DFT results

r2SCAN+rVV10 gives an m-ZrO2 (010) slab in vacuum (P21/c, 6 cation layers) (peroxo groups on both surfaces from 1 additional O per 27 Å² on each) (remark: not checked against measurements) an avg. bond length (cation layer no. 1 from the surface, top/bottom avg.) of 2.146 Å, an avg. bond length (cation layer no. 2 from the surface, top/bottom avg.) of 2.150 Å and an avg. bond length (cation layer no. 3 from the surface, top/bottom avg.) of 2.136 Å.
r2SCAN+rVV10 gives a T-phase (P42/nmc) HfO2 (001) film with 8 layers of metal ions and vacuum on both sides (indexed to lattice parameters 3.6, 3.6 and 5.2 Å, clean slab with relaxed in-plane lattice vectors, areas of the bulk-truncated slab) (remark: not checked against measurements; the film left that phase as it relaxed, and what it became depends on the search) an avg. bond length (cation layer no. 1 from the surface, top/bottom avg.) of 2.064 Å, an avg. bond length (cation layer no. 2 from the surface, top/bottom avg.) of 2.113 Å, an avg. bond length (cation layer no. 3 from the surface, top/bottom avg.) of 2.126 Å and an avg. bond length (cation layer no. 4 from the surface, top/bottom avg.) of 2.125 Å.
r2SCAN+rVV10 predicts that an isolated slab with 6 metal-atom layers built from bulk ferroelectric Pca21 Hf0.5Zr0.5O2 in the (010) orientation (polar c axis, alternating Hf and Zr planes, 2×1 supercell, clean surfaces) (remark: not checked against measurements) has an avg. bond length (cation layer no. 1 from the surface, top/bottom avg.) of 2.062 Å, an avg. bond length (cation layer no. 2 from the surface, top/bottom avg.) of 2.133 Å and an avg. bond length (cation layer no. 3 from the surface, top/bottom avg.) of 2.138 Å.